First-principles data

A surface Al atom (bonded to F and 4 O, and to C of the adsorbate; 1.8 Å below the adsorbate-free surface's top heavy atom) beside intact adsorbed CO on a-Al2O3 with F coverage of 7.2 nm⁻² (areal coverage of 0.90 per square nanometer) was studied in r2SCAN ΔSCF on r2SCAN+rVV10 geometries (remark: its lab check passed, but had no case like this; one small patch, and a learned potential made the glass; the surface is metastable, as it has a lower form), where its Al 2p3/2 BE shift from the substrate signal equals 0.83 eV, its initial-state contribution to the Al 2p3/2 core-level shift relative to the substrate peak equals 0.66 eV and its final-state contribution to the Al 2p3/2 core-level shift relative to the substrate peak equals 0.17 eV.